First-principles data

Mn4Co3Ni in I4/mmm was studied in rVV10, where its elastic stiffness coefficient c13 equals 133.7 GPa, its elastic stiffness coefficient c33 equals 281.6 GPa, its elastic stiffness coefficient c44 equals 115.3 GPa, its largest atomic spin magnetic moment equals 3.035 μ_B, its magnetocrystalline anisotropy per atom (positive favours an easy axis over an easy plane) equals 0.003 meV per atom and its MAE per unit volume (positive for easy-axis anisotropy) equals 0.036 MJ/m³. KScTe2 in P63/mmc, no. 194 was studied in DFT-PBEsol, where its elastic stiffness coefficient c13 equals 19.74 GPa, its elastic stiffness coefficient c33 equals 56.95 GPa, its elastic stiffness coefficient c44 equals 19.89 GPa, its ν_VRH equals 0.255, its aggregate compressional wave velocity VP equals 3.612 km/s and its vt (polycrystal) equals 2.073 km/s. Within DFT (r2SCAN), Sc2Al2GaN5 in R-3m, no. 166 is found to have an elastic stiffness coefficient c13 of 91.28 GPa, an elastic stiffness coefficient c33 of 535.2 GPa, an elastic stiffness coefficient c44 of 128.4 GPa, a ν_VRH of 0.241, an aggregate compressional wave velocity VP of 9.511 km/s and a vt (polycrystal) of 5.555 km/s. Within DFT (LDA), NaRhS2 in P-3m1, no. 164 is found to have an elastic stiffness coefficient c13 of 44.58 GPa, an elastic stiffness coefficient c33 of 102.6 GPa, an elastic stiffness coefficient c44 of 30.97 GPa, a ν_VRH of 0.284, an aggregate compressional wave velocity VP of 5.327 km/s and a vt (polycrystal) of 2.925 km/s. Within hybrid DFT (HSE06), CsIn4I5 in R-3m is found to have an elastic stiffness coefficient c13 of 10.99 GPa, an elastic stiffness coefficient c33 of 16.73 GPa, an elastic stiffness coefficient c44 of 9.53 GPa, a ν_VRH of 0.315, an aggregate compressional wave velocity VP of 2.135 km/s and a vt (polycrystal) of 1.110 km/s. Fe3SnSe2 in P63/mmc was studied in DFT (LDA), where its elastic stiffness coefficient c13 equals 12.70 GPa, its elastic stiffness coefficient c33 equals 44.33 GPa, its elastic stiffness coefficient c44 equals 12.92 GPa, its largest atomic spin magnetic moment equals 2.506 μ_B, its magnetocrystalline anisotropy per atom (positive favours an easy axis over an easy plane) equals 0.145 meV per atom and its MAE per unit volume (positive for easy-axis anisotropy) equals 1.333 MJ/m³. Mg2SnTe4 in I-42m, no. 121 was studied in SG4, where its elastic stiffness coefficient c13 equals 19.85 GPa, its elastic stiffness coefficient c33 equals 32.02 GPa, its elastic stiffness coefficient c44 equals 16.05 GPa, its ν_VRH equals 0.297, its aggregate compressional wave velocity VP equals 2.549 km/s and its vt (polycrystal) equals 1.370 km/s. NbCo2Cu in I4/mmm, no. 139 was studied in DFT-PBEsol, where its elastic stiffness coefficient c13 equals 220.1 GPa, its elastic stiffness coefficient c33 equals 260.9 GPa, its elastic stiffness coefficient c44 equals 131.4 GPa, its ν_VRH equals 0.351, its aggregate compressional wave velocity VP equals 5.938 km/s and its vt (polycrystal) equals 2.845 km/s. Within DFT-PBEsol, BaSr2Sc4O9 in R-3m, no. 166 is found to have an elastic stiffness coefficient c13 of 59.94 GPa, an elastic stiffness coefficient c33 of 291.3 GPa, an elastic stiffness coefficient c44 of 35.05 GPa, a ν_VRH of 0.298, an aggregate compressional wave velocity VP of 6.608 km/s and a vt (polycrystal) of 3.542 km/s. Within DFT-PBEsol, SrCaMgH6 in P3m1 is found to have an elastic stiffness coefficient c13 of 29.04 GPa, an elastic stiffness coefficient c33 of 101.2 GPa, an elastic stiffness coefficient c44 of 43.67 GPa, a ν_VRH of 0.181, an aggregate compressional wave velocity VP of 6.295 km/s and a vt (polycrystal) of 3.929 km/s. Within DFT (r2SCAN), TaPd in P4/nmm is found to have an elastic stiffness coefficient c13 of 173.0 GPa, an elastic stiffness coefficient c33 of 294.1 GPa, an elastic stiffness coefficient c44 of 118.6 GPa and a ν_VRH of 0.352. Within HISS, GdSc2ZnN in P4/mmm is found to have an elastic stiffness coefficient c13 of 40.57 GPa, an elastic stiffness coefficient c33 of 224.8 GPa, an elastic stiffness coefficient c44 of 75.74 GPa, a largest atomic spin magnetic moment of 7.013 μ_B, a ν_VRH of 0.206 and an aggregate compressional wave velocity VP of 5.964 km/s.